ordered InSe0.75S0.25 [R3m] by G0W0 with spin-orbit coupling → calculated energy gap 1.53 eV
O'-form phosphorus(V) oxide by r2SCAN+rVV10 → total magnetic moment per atom 0.00 μB per atom
Nb4SiC2 [Cmcm] by linear response in PBEsol → total EPC strength 0.40
Ti3SnO8 [Cmmm] by r2SCAN → ε_elec from r2SCAN 6.09
CaAs2O6 [P-31m] by HSE06 → calculated energy gap 5.78 eV
Ca-Pt-Zn compound Ca3Pt4Zn7 [C2/m] by r2SCAN → formation enthalpy -0.68 eV per atom
Fe-Zn compound FeZn [P4/mmm], transition: Curie by r2SCAN fit to orders, Monte Carlo → Curie temperature TC by total-energy mapping 1281 K
ordered ZnTe0.125Se0.875 [F-43m] by HSE06 → formation enthalpy -0.83 eV per atom
CdMn2SnO6 [R3] by r2SCAN → G 63 GPa, modulus of elasticity 166 GPa
praseodymium gallium telluride PrGaTe2 [Cmcm], temperature: 300 by Boltzmann equation in r2SCAN+rVV10 (remark: without scattering by electrons; metallic, and in good metals electrons carry most of the heat; the lattice part leaves out scattering by electrons, so may be too high) → r²SCAN+rVV10 κl,avg at T = 300 K 4.27 W m⁻¹ K⁻¹, r2SCAN BTE phonon thermal conductivity κph in the direction of poorest heat conduction at 300 K 2.24 W m⁻¹ K⁻¹, max/min LTC anisotropy at 300 K (DFT-r2SCAN + BTE) 2.73
niobium trialuminide [Pm-3m] by r2SCAN+rVV10 → G 79 GPa, modulus of elasticity 198 GPa
neodymium bismuth oxide Nd3BiO6 [Ia-3] by r2SCAN (remark: 4f levels left out) → calculated energy gap 2.84 eV
ordered Hf0.5Zr4.5In [Pmmm] by r2SCAN → G 37 GPa, modulus of elasticity 99 GPa
1:2 ordered perovskite barium magnesium tantalate, gap: HSE06, wavelength: 589, thickness: 500 by an independent-particle absorption spectrum (r2SCAN, shifted to HSE06's gap) → calculated energy of the absorption threshold above the fundamental gap 0.34 eV, optical constant n at 589 nm 2.07, birefringence at 589 nm 0.019
Zr6ON2 (013) surface [Pnnm] by r2SCAN → workfunction 3.40 eV
ZrNbO4F [P222_1] by a calculation of effective masses (r2SCAN on HSE06's structure, without spin-orbit coupling) → abs(Ec↑ − Ec↓) 0.00 eV, splitting between the lowest and next conduction bands at the conduction band minimum 0.14 eV, smallest energy separation to the next band among states near the valence band maximum 0.00 eV, effective hole mass mh* along the direction of smallest mass 1.37 m₀, mh* along the heaviest direction 7.31 m₀, absolute VBM offset between spin channels 0.00 eV
rubidium manganese telluride Rb2Mn3Te4 [Ibam], transition: Néel by HSE06 fit to orders, Monte Carlo → Néel point from a fit to magnetic orders with the HSE06 hybrid functional 151 K
Mo12NiSi3 [Pmmm] by r2SCAN → mean atomic volume 14.5 Å³ per atom
calcium copper oxide CaCu2O4 [I4_1/a] by AMSET without the carriers' screening of phonons (r2SCAN's bands fitted to HSE06's, with spin-orbit coupling) → fraction of electron scattering due to polar phonons in the pure crystal at 600 K 96 %, n-type power factor anisotropy at 600 K (AMSET, best-axis peak over worst-axis value at the same doping) 1.1, peak n-type thermoelectric power factor S²σ at 600 K along the most favorable axis, from AMSET 8.5 μW/(cm K²), n-type electrical conductivity from AMSET at a carrier density of 10¹⁹ cm⁻³ and T = 600 K 9 S/cm, AMSET-calculated mobility at 600 K for an electron concentration of 10¹⁹ cm⁻³ 6 cm²/(V s)
Y-Ni-In-Sn compound Y2NiIn2Sn4 [Cmmm], (151) slab, without spin polarization by r2SCAN → surface energy 0.92 J/m²
cadmium pyrophosphate [P-1] by r2SCAN → ε_elec from r2SCAN 3.10
ordered ZnSnSb1.5P0.5 (111) surface [C2] by r2SCAN → surface energy 0.54 J/m²
Ta-Ga compound TaGa [Cmcm] by r2SCAN → G 78 GPa, modulus of elasticity 205 GPa
LiSbTe2 (10-14) surface [R-3m] by r2SCAN+rVV10 → valence band maximum below the vacuum level 4.62 eV